Calculated properties

When the loss of one H atom from adsorbed CH2NH2 to the Ru(10-11) surface, leaving CH2NH* and H* is calculated with harmonic transition-state theory on rev-vdW-DF2 (remark: this method missed its lab check on barriers), the log10 of the forward rate constant in s⁻¹ (200 °C) is 6.2, the log10 of the forward rate constant in s⁻¹ (300 °C) is 7.3, the log10 of the forward rate constant in s⁻¹ (400 °C) is 8.2 and the log10 of the backward rate constant in s⁻¹ (300 °C, per site at unit coverages) is 0.9.

We ran harmonic transition-state theory on r2SCAN+rVV10//rev-vdW-DF2 on the reaction MoCp2* + H* → Mo(Cp)* + CpH* on Mo(111) (remark: the same calculation in rev-vdW-DF2 missed its lab check on barriers; the saddle is only one stage's, and another may be higher; DFT didn't follow the whole path) and found that its log10 of the forward rate constant in s⁻¹ (200 °C, per site at unit coverages) is -3.3, its log10 of the forward rate constant in s⁻¹ (300 °C, per site at unit coverages) is -0.4, its log10 of the forward rate constant in s⁻¹ (400 °C, per site at unit coverages) is 1.5 and its log10 of the backward rate constant in s⁻¹ (300 °C, per site at unit coverages) is 1.3.